Calculated properties

hexagonal NaBi₃ (P6₃/mmc), neutral missing Bi atom, 24 atoms per supercell | DFT (PBEsol) | mean outward displacement of first-shell atoms from the defect site -0.044 Å | maximum host-atom displacement Δr_max 0.323 Å
orthorhombic ordered W₀.₅Mo₀.₅Ge₀.₅Si₁.₅(010) slab (Amm2), 9.2 Å thick film | DFT (PBE) | mean NN distance 2.548 Å | z_max − z_min of the slab's atomic positions 7.419 Å | minimum nearest-neighbour distance 2.513 Å